## solid Fe(C10H16N)2 (C10H16N has SMILES CC(C)(C)NCc1ccc[cH-]1), molecular crystal, space group P21, 2 formula units per primitive cell
r2SCAN-D4//rev-vdW-DF2 results
remark: the same calculation in rev-vdW-DF2 missed its lab check on differences between like compounds
static sublimation energy (no vibrations): 120.2 kJ/mol
sublimation enthalpy at 298 K (estimated as the static energy minus 2RT): 115.3 kJ/mol
D4 dispersion part of the static sublimation energy: 80.5 kJ/mol